First-principles data

Within r²SCAN+rVV10, HfI₄/monolayer MoS₂, freestanding (coverage 0.72 per nm², intact) is found to have a minimum non-bonding separation of adsorbate I from surface S of 3.86 Å and a largest change in d(Hf–I) from the free to the adsorbed molecule of 0.003 Å.